Computed values

PBE+D3(BJ) predicts that a sheet of CuSb2GaSe5 (P3m1) (2 layers) has a nearest-neighbor distance averaged over all atoms of 2.691 angstrom, a thickness between the outermost atoms of 28.10 angstrom and an average spacing between adjacent layers of 15.37 angstrom.

PBEsol gives the trigonal Al₂AsSb (112̄0) surface (P3m1) (6.3 Å film) an electron affinity χ of 4.59 eV.